DFT results

crystal	symmetry	functional	ε<sub>2</sub>^inter(3 eV)	ε<sub>2</sub>^inter(5 eV)
CaNi2Ga2	I4/mmm	DFT (r2SCAN)	8.9	4.8